First-principles data

We ran HSE06 on Ti on Ge's site in GeSi3 (P-4m2) (an ordered alloy) and found that its nearest-neighbour Ti–Si distance, charge state 0 is 2.43 Å and its off-centre displacement of the Ti atom at charge 0 is 0.69 Å.